DFT results

HfNbCN (P4/mmm), (110) surface, 4.5 Å film by DFT (PBE) → work function φ 2.88 eV
WMoSe3Te (Pmc2_1) by DFT (PBE) → directional harmonic mean hole mass ⟨1/mh*⟩⁻¹ 1.028 m_0
Li2ClF (P4/mmm), (110) surface, 21.2 Å film by HSE06+D3(BJ) → E_vac − E_CBM 1.02 eV
WMoS2Se2 (P-6m2), neutral Mo monovacancy (VMo), 24-atom cell, from the pure elements by DFT (PBEsol) (remark: doubtful: it includes the strain energy of another functional's geometry) → defect formation energy 6.86 eV
2H graphite (C), neutral interstitial H atom (H_i), 36-atom cell by optB88-vdW (remark: doubtful: the moment doesn't fit the electron count, so bands are partly filled on this k-mesh) → calculated energy gap between occupied and unoccupied states 0.000 eV
TiS3, sheet by r2SCAN+D3(BJ)-ATM → directional harmonic mean hole mass ⟨1/mh*⟩⁻¹ 0.470 m_0
CaMg2Bi2 (P-3m1), neutral Bi-on-Mg antisite, 30-atom cell, from the pure elements by vdW-DF-cx (remark: doubtful: it includes the strain energy of another functional's geometry) → defect formation energy 2.13 eV
(110) chalcopyrite AgInSe2 surface (I-42d), 8.6 Å film by DFT (r2SCAN) → valence band maximum below the vacuum level 5.90 eV